Computed values

tetragonal ordered Hf0.5Ti2.5Si2 (space group P4/m) was studied in PBEsol, where its near-Fermi-level density of states (DOS, window half-width ≈ 0.2 eV) equals 0.772 states/eV per atom.

orthorhombic Sn2Y (space group Cmcm) (biaxial ε∥ = -1.2%, (001) plane) was studied in r2SCAN, where its near-Fermi-level density of states (DOS, window half-width ≈ 0.2 eV) equals 0.394 states/eV per atom, its E_strained − E_unstrained equals 2.749 meV atom⁻¹ and its mean in-plane normal stress in the tension-positive convention equals -1.370 GPa.

Within MN15, Ga3PAs2 (space group I-4m2) is found to have a calculated Eg^dir of 3.147 eV.

Within r2SCAN, tetragonal Al6Cu (space group I4/mmm) (biaxial ε∥ = -2.25%, (001) plane) is found to have a volume of 15 Å³/atom.

trigonal MnMgCl6 (space group P312) was studied in mTASK (remark: doubtful), where its harmonic average of the effective mass of holes over crystal directions equals 1.593 m₀.

LaYMn4Si4 (space group Cmmm) was studied in PBEsol, where its volume equals 16 Å³/atom.

Within HSE06, tetragonal PtSnS4 (space group I41md) (lattice fixed to that of TiPtS4) is found to have a near-Fermi-level density of states (DOS, window half-width ≈ 0.4 eV) of 0.116 states/eV per atom.

Within optB88-vdW, cubic NbAlPb2O6 (space group Fm-3m) is found to have a Hill-averaged Poisson ratio of 0.276, a longitudinal wave velocity of the polycrystalline aggregate of 5.895 km s⁻¹, a polycrystalline transverse sound velocity of 3.279 km s⁻¹ and a θD^el of 469.6 K.

hexagonal VTe2 (vanadium ditelluride) (space group P-6m2) (lattice fixed to that of MoTe2) was studied in rev-vdW-DF2, where its total magnetic moment per atom equals 0.3 μB/atom.

Within SCAN, orthorhombic PdHf (space group Pmma) is found to have a near-Fermi-level density of states (DOS, window half-width ≈ 0.4 eV) of 0.691 states/eV per atom.

Within HSE06, orthorhombic Al2Sr2Se5 (space group Ima2) is found to have a calculated Eg^dir of 1.050 eV.

Within LDA, L12 Co3Ti is found to have a total magnetic moment per atom of 0.0 μB/atom.